compound	functional	remark	Schottky barrier to the conduction band [eV]	Schottky barrier to the valence band [eV]
Pt(100)/trigonal La2O3(01-11) interface, lattice match 4	r2SCAN+rVV10 with HSE06 band edges	this method failed a lab check: a barrier's change between two metals on one substrate	3.21	2.07
NdSb(100)/CaO(100) interface	r2SCAN+rVV10 with HSE06 band edges	this method failed a lab check: a barrier's change between two metals on one substrate; 4f levels left out	2.43	2.88
Fm-3m Co2MnSi(211) on C2/c Y2SiO5(11-1)	r2SCAN+rVV10 with HSE06 band edges	this method failed a lab check: a barrier's change between two metals on one substrate	2.47	4.09
Fm-3m Au(100) on P42/mnm MgSb2O6(100)	r2SCAN+rVV10 with HSE06 band edges	this method failed a lab check: a barrier's change between two metals on one substrate	0.264	3.01